Simulation summary

At the HSE level, GaNi2Co [P4/mmm] (remark: doubtful) shows a mean atomic volume of 11.7 A^3/atom.
At the r²SCAN level, Sr5SSe4 [I4/mmm] (at 4 GPa) shows a mean atomic volume of 28.1 A^3/atom.
According to r²SCAN, Ga5N2PAs2 [R3m] has a mean atomic volume of 17.4 A^3/atom.
According to GGA-PBEsol, AlHfTi6 [P-6m2] (+1% biaxial strain in the (0001) plane) has a mean atomic volume of 17.4 A^3/atom.